Simulation summary

PBEsol ΔSCF on HSE06 geometries predicts that a Zr atom (bonded to 6 O at 1.96 to 2.43 Å; 2.6 Å from the defect's centre; 1.5 Å into the orthorhombic Hf0.5Zr0.5O2 from the interface) at an O vacancy with added 2 H (charge +4; 0.4 Å into the amorphous SiO2 from the interface) in a stack of Hf0.5Zr0.5O2 (orthorhombic, (100) orientation) on SiO2 (amorphous) (remark: atoms' shifts narrowly missed their lab check; one small model of the interface; the alloy is an ordered stand-in; the passivant doesn't stay bonded at the defect; a final state kept from drawing electrons into an empty level) has a Zr 3d core-level shift relative to the same atom in the defect-free structure of 1.20 eV, a contribution of initial-state effects to the zirconium 3d XPS shift compared with the same atom without the defect of 1.30 eV and a final-state (screening) contribution to the Zr 3d binding energy shift relative to the same atom in the defect-free structure of -0.10 eV. HSE06 on r²SCAN geometries gives an O atom (bonded to 2 In and 2 Zn; 3.03 Å from the defect) at an O vacancy with one H 3.6 Å away (charge -1; as H on metal; the missing O was bonded to 1 In and 3 Zn; the metals nearest to the vacant site are In at 2.0 Å, Zn at 2.1 Å, In at 2.4 Å, In at 2.6 Å and Zn at 3.1 Å) in amorphous In-Zn-O with In:Zn = 1:1 (remark: such values missed their lab check; a learned potential made the glass; it may ionize in a larger cell; metals trap two of the electrons, and in HSE06 such forms are almost never as stable as charge +1) a ¹⁷O QCC (C_Q) of -2.67 MHz.